Computed values

formula	case	theory	remark	lattice thermal conductivity κL at 300 K in the mass-only approximation for defect scattering [W m⁻¹ K⁻¹]
3C-SiC	carbon-site gallium, N_defect = 1e20 cm^-3, charge state -1, free-carrier scattering omitted	r2SCAN + T-matrix and Boltzmann transport	this method missed its lab check on dopants that give free carriers; may not be converged in the phonon mesh	244